Computed values

ωB97M-V//ωB97X-D3(BJ) predicts that the gas-phase unimolecular decomposition of the TiF3(OH) cation to the TiF3 cation and neutral OH (remark: not checked against measurements) has an energy of dissociation at 0 K of 1.84 eV. ωB97M-V//ωB97X-D3(BJ) predicts that the gas-phase dissociation BMe2(StBu)⁺ → BMe2 + StBu⁺ (rearranged) (remark: not checked against measurements) has an energy of dissociation at 0 K of 2.29 eV. ωB97M-V//ωB97X-D3(BJ) gives the gas-phase dissociation ZnMePh⁻ → ZnPh⁻ + CH3 (remark: not checked against measurements; the ion is at best metastable) an energy of dissociation at 0 K of 1.69 eV. ωB97M-V//ωB97X-D3(BJ) gives the gas-phase dissociation MoCp(CO)2⁻ → Mo(CO)2 + Cp⁻ (remark: not checked against measurements; a ground state's spin is unsure) an energy of dissociation at 0 K of 4.15 eV. ωB97M-V//ωB97X-D3(BJ) predicts that the gas-phase dissociation iPr-fmd⁺ (rearranged) → (CH3)2CHNCNCH(CH3)2⁺ + H (parent molecule: the neutral radical of the N,N'-diisopropylformamidinato ligand) (remark: not checked against measurements) has an energy of dissociation at 0 K of 4.16 eV. ωB97M-V//ωB97X-D3(BJ) gives the gas-phase dissociation InMe(NMe3)⁺ → In(NMe3)⁺ + CH3 (remark: not checked against measurements) an energy of dissociation at 0 K of 0.67 eV. ωB97M-V//ωB97X-D3(BJ) predicts that bond cleavage in gaseous CFClI⁻ yielding CClI⁻ and a neutral F atom (remark: not checked against measurements) has an energy of dissociation at 0 K of 4.68 eV. ωB97M-V//ωB97X-D3(BJ) gives the dissociation of VO(NH2)3⁻ into V(NH2)3 and O⁻ in the gas phase (remark: not checked against measurements; unsure, as CCSD(T) disagrees) an energy of dissociation at 0 K of 5.67 eV.